Calculations on triclinic LiFe₂TcO₆ (space group P1) with r²SCAN+U yield a calculated E_g (direct) of 0.21 eV.

With HSE06, we obtain for rhombohedral LiYTeSe (space group R3m) a calculated E_g (direct) of 2.98 eV and a calculated SOC-corrected band gap of 1.49 eV.

Calculations on rhombohedral Mg₄VO₅ (space group R3̄m) with HSE06 yield a calculated E_g (direct) of 3.52 eV.

With r²SCAN+U, we obtain for monoclinic VAs₂O₆ (space group P2₁) a calculated E_g (direct) of 1.68 eV.

With r2SCAN, we obtain for Ba2WS5 (space group P21/c) a calculated E_g (direct) of 1.18 eV.

With r²SCAN+U, we obtain for alpha-sodium aluminum dioxide a calculated E_g (direct) of 5.91 eV.

With r²SCAN+U, we obtain for monoclinic Nd₄Cu₅O₁₁ (space group C2/m) (remark: 4f levels left out) a calculated E_g (direct) of 1.39 eV.

With HSE06, we obtain for orthorhombic CoMn₂O₅(OH) (space group Pmn2₁) a calculated E_g (direct) of 2.69 eV.

Calculations on triclinic MnMoF₅ (space group P1) with r²SCAN+U yield a calculated E_g (direct) of 4.01 eV.

With r²SCAN+U, we obtain for tetragonal CaCu₅O₆ (space group P4₂/mmc) a calculated E_g (direct) of 1.20 eV.

Calculations on hexagonal Ba₄TiIr₂O₁₂ (space group P6₃mc) with HSE06 yield a calculated E_g (direct) of 1.90 eV.

Calculations on orthorhombic Sr₂SbF (space group Pmmn) with r2SCAN yield a calculated E_g (direct) of 1.19 eV.

Calculations on orthorhombic CsMn₄SbS₃ (space group Cmcm) with HSE06 yield a calculated E_g (direct) of 2.48 eV, a crystal density of 3.23 g/cm^3 and a signed distance to the hull of all other phases (positive above) of 6 meV/atom.

Calculations on hexagonal LiCr₂Re₂F₁₅ (space group P6₃22) with r²SCAN+U yield a calculated E_g (direct) of 1.62 eV.

With HSE06, we obtain for monoclinic GeV₂O₅ (space group C2/c) a calculated E_g (direct) of 2.64 eV and a calculated SOC-corrected band gap of 2.62 eV.

With HSE06, we obtain for cubic ordered KGe₀.₅Si₀.₅ (space group P23) a calculated E_g (direct) of 1.51 eV and a calculated SOC-corrected band gap of 1.51 eV.